Computed values

1. zinc telluride (ZnTe), thin film exposing the (10-10) face, ca. 7 Å thick: DFT-PBEsol EA 3.45 eV
2. diamond cubic elemental tin, (001)-oriented surface, H-passivated thin film, t = 16.4 Å: PBE+D3(BJ) EA 4.18 eV
3. tungsten(IV) sulfide (WS2), V_S× center in a sheet, periodic cell with 36 atoms: DFT-HSE06 EA 4.25 eV
4. InSbTe3, two-dimensional crystal: DFT-HSE06 (remark: doubtful) EA 4.41 eV
5. C2SiZr [R3m, no. 160], (11-20)-oriented surface, 8.2 Å thin film: DFT-HSE06 EA 2.62 eV
6. MgSiO3, (100) film, about 12 Å thick (on the ordered crystal's own axes): vdW-DF-C09 EA 3.29 eV
7. Bi5SbSeTe8, Se_Te× center (site 3 of 8) in a sheet, periodic cell with 30 atoms: PBE+D3(BJ) EA 4.50 eV
8. elemental silicon (Si), (110)-oriented surface, H-passivated thin film, t = 15.4 Å: revTPSS EA 3.89 eV
9. HSi4, two-dimensional crystal: DFT-PBE EA 3.78 eV
10. B1 lithium hydride, (001)-oriented surface, 22.1 Å thin film: PBEsol+D3(BJ) EA 1.73 eV
11. Ge2SiSn [R3m, no. 160], (11-20)-oriented surface, H-passivated thin film, t = 6.3 Å: DFT-PBE EA 3.54 eV
12. SSeZr [P-3m1, no. 164], two-dimensional crystal, 3 ML: DFT-PBE (remark: doubtful) EA 5.69 eV
13. Hf3Se5S [P31m], sheet, 1 layer: rev-vdW-DF2 EA 5.14 eV
14. AlBNSb [R3m, no. 160], (11-20)-oriented surface, 6.8 Å thin film: DFT (LDA) EA 4.19 eV
15. dicadmium stannate (Cd2SnO4) [Pbam, no. 55], (010)-oriented surface, 10.0 Å thin film: DFT (LDA) EA 5.58 eV
16. sodium metatantalate (NaTaO3) [Cmcm, no. 63], (100)-oriented surface, 10.8 Å thin film: DFT-PBE EA 3.54 eV
17. Cl2LiNa [R-3m, no. 166], (11-20)-oriented surface, 11.3 Å thin film: DFT-PBEsol EA 1.69 eV
18. In2N5Sc3 [I4/mmm, no. 139], (110)-oriented surface, 9.2 Å thin film: DFT-r2SCAN EA 3.27 eV
19. GeSb2SeTe3 [R3m, no. 160], two-dimensional crystal, 1L: r2SCAN+rVV10 (remark: doubtful) EA 4.79 eV
20. Ga3AlSb4 [P3m1], (11-20) surface, 6.5 Å film: DFT-PBEsol EA 4.54 eV
21. H6LiNaSi [F-43m, no. 216], (110)-oriented surface, 5.0 Å thin film: HSE06@PBE EA 2.41 eV
22. rutile-type silicon(IV) oxide, (110)-oriented surface, 14.8 Å thin film: SCAN EA 3.63 eV [experiment: SiO2 (amorphous): electron affinity = 0.9 eV (300 K, approximate)]
23. Mo3SSe4Te [Cm], sheet, 1 layer: DFT (LDA) (remark: doubtful) EA 4.27 eV
24. AuI4Tl [P21/c, no. 14], two-dimensional crystal, 1L: DFT (LDA) EA 5.47 eV